DFT results

Formula & System & Method & Remark & Result \\
\hline
amorphous Ga$_2$O$_3$ & O atom (bonded to 3 Ga; 3.18 Å from the defect) at interstitial H (charge -1; as H on metal; nearest metals Ga at 1.6 Å, Ga at 2.5 Å, Ga at 3.0 Å, Ga at 3.2 Å and Ga at 3.3 Å) & DFT (r2SCAN) & such values missed their lab check; a learned potential made the glass; usually not the lowest form at this charge; includes a lasting rearrangement of the glass; the sign means little, as η is near 1 & C_Q(¹⁷O) 5.06 MHz; electric field gradient asymmetry parameter 0.98 \\
a-Ga-Zn-O (cation ratio Ga:Zn = 5:1) & O atom (bonded to 3 Ga; 3.28 Å from the defect) at interstitial H (charge -1; as a hydroxyl; nearest metals Zn at 2.5 Å, Ga at 2.5 Å, Ga at 2.5 Å, Ga at 2.6 Å and Ga at 2.8 Å) & LAK on r2SCAN geometries & such values missed their lab check; a learned potential made the glass; metals trap two of the electrons; includes a lasting rearrangement of the glass & C_Q(¹⁷O) 4.18 MHz \\